crystal	symmetry	case	theory	E_vac − EF [eV]
PdSbTi6	Pm-3	(111) face, terminated by 3 Ti, with Pd beneath	r²SCAN	3.37
AuBaPtSn2	P4/nmm	(001) face, Pt-terminated, with 2 Sn beneath	r²SCAN	4.85
In3Se2	Fdd2	(101) face, Se-terminated, with 2 In beneath	r²SCAN+rVV10	4.60
MgSnTb	I4/mmm	(101) face, terminated by a half layer of Mg, with Tb beneath	r²SCAN	3.26
Au3Ge4InSr2	P-4m2	(001) face, terminated by a half layer of Ge, with AuIn beneath	r²SCAN	4.43
N2ScTa	P6_3/mmc	(0001) face, terminated by a half layer of Sc, with N beneath	r²SCAN	3.47
FeBe5	F-43m	(111) surface, ending in 3 Be over Fe	r²SCAN	4.73
TiW	Pmmn	(001) face, Ti-terminated, with Ti beneath	r²SCAN	4.34
ThCo2Sn2	P4/nmm	(001) surface, ending in Co over 2 Sn	r²SCAN	3.66
Ni3Se4Te2	C2/m	(001) face, Ni-terminated, with Se beneath	r²SCAN	5.10
CaNi2Si2	I4/mmm	(001) surface, ending in Si over 2 Ni	r²SCAN	4.65
Ba8Mg2Sr	C2/m	(51-1) face, Ba-terminated, with Ba2Mg beneath	r²SCAN	2.52